Calculations on TiSiO4 (I-4) (+2% biaxial strain in the (001) plane) with PBEsol yield a lattice constant a of 5.703 Å, a lattice constant c of 7.668 Å, a density of 1.864 g/cm³, a mean distance to the nearest neighbour of 1.661 Å, a shortest distance from O to its first shell of neighbours of 1.632 Å and a longest distance from O to its first shell of neighbours of 1.804 Å.
With r2SCAN, we obtain for AuInTe2 (P1, #1) ((001) in-plane biaxial strain of +0.8%) a lattice constant a of 4.736 Å, a lattice constant b of 7.492 Å, a lattice constant c of 7.553 Å, a density of 7.153 g/cm³, a mean distance to the nearest neighbour of 2.692 Å and a shortest distance from In to its first shell of neighbours of 2.826 Å.
With HSE06+D3, we obtain for SeS (P1, #1) ((010) in-plane biaxial strain of +3%) a lattice constant a of 4.740 Å, a lattice constant b of 4.548 Å, a lattice constant c of 9.511 Å, a density of 3.104 g/cm³, a mean distance to the nearest neighbour of 2.155 Å and a shortest distance from S to its first shell of neighbours of 2.037 Å. In experiments on unstrained SeS (phase not stated), the density is 3.056 g/cm³ (273 K).
With r2SCAN, we obtain for VCr3B2 (Fmm2) a lattice constant a of 4.292 Å, a lattice constant b of 7.320 Å, a lattice constant c of 7.275 Å, a density of 6.641 g/cm³, a mean distance to the nearest neighbour of 2.180 Å and a shortest distance from B to its first shell of neighbours of 2.146 Å.
Calculations on Ge2NiCl6 (P-3, #147) with rVV10 yield a lattice constant a of 6.673 Å, a lattice constant c of 5.647 Å and a mean distance from the Cl site to its 2 nearest neighbours of 2.480 Å.
Calculations on AlNbO4 (I-4m2, #119) ((001) in-plane biaxial strain of -1%) with r2SCAN yield a lattice constant a of 3.765 Å, a lattice constant c of 9.572 Å, a density of 4.501 g/cm³, a mean distance to the nearest neighbour of 1.921 Å, a shortest distance from Al to its first shell of neighbours of 1.913 Å and a longest distance from Al to its first shell of neighbours of 1.922 Å.
Calculations on LaNiO3 (R-3c, #167) with r2SCAN yield a lattice constant a of 5.461 Å, a lattice constant c of 13.08 Å, a density of 7.241 g/cm³, a mean distance to the nearest neighbour of 2.039 Å and a mean distance from Ni to its 6 nearest neighbours of 1.939 Å. Measurements on it find a = 3.83 Å (pseudocubic, pseudocubic cell) and a density of 7.219 g/cm³ (rhombohedral).
Calculations on ordered Ga0.8Al0.2N (I-4, #82) with r2SCAN yield a lattice constant a of 7.070 Å, a lattice constant c of 4.472 Å, a density of 5.585 g/cm³, a mean distance to the nearest neighbour of 1.916 Å and a mean distance from N to its 4 nearest neighbours of 1.937 Å.
With r2SCAN+rVV10, we obtain for ZrW2S5Se (Cm) (+2.25% biaxial strain in the (001) plane) a lattice constant a of 13.82 Å, a lattice constant b of 3.413 Å, a lattice constant c of 8.543 Å, a density of 6.149 g/cm³, a mean distance to the nearest neighbour of 2.462 Å and a shortest distance from W to its first shell of neighbours of 2.380 Å.
Calculations on TiMoC (Cm) with r2SCAN yield a lattice constant a of 5.241 Å, a lattice constant b of 9.055 Å, a lattice constant c of 4.755 Å, a density of 6.881 g/cm³, a mean distance to the nearest neighbour of 2.097 Å and a β of the conventional cell of 90.34 °.
With r2SCAN, we obtain for BaAg2TiF8 (P2/m, #10) ((100) in-plane biaxial strain of +1.5%) a lattice constant a of 4.469 Å, a lattice constant b of 7.722 Å, a lattice constant c of 5.591 Å, a density of 4.782 g/cm³, a mean distance to the nearest neighbour of 2.109 Å and a shortest distance from Ba to its first shell of neighbours of 2.603 Å.
Calculations on AcRhH6 (R-3m, #166) ((0001) in-plane biaxial strain of -2%) with HSE06 yield a lattice constant a of 4.692 Å, a lattice constant c of 12.26 Å, a density of 7.158 g/cm³, a mean distance to the nearest neighbour of 1.759 Å, a shortest distance from Rh to its first shell of neighbours of 1.637 Å and a longest distance from Rh to its first shell of neighbours of 1.637 Å.